Ag2AlTi (space group P4/mmm); DFT-r2SCAN; unit-cell edge length a 2.975 angstrom; c-axis length 7.514 angstrom; mass density 7.258 g/cm^3; average nearest-neighbour interatomic distance 2.780 angstrom; shortest interatomic distance 2.739 angstrom
Pt4Sr3Zn4 (space group C2/m); DFT-r2SCAN; unit-cell edge length a 6.082 angstrom; cell parameter along the b axis 25.94 angstrom; c-axis length 4.304 angstrom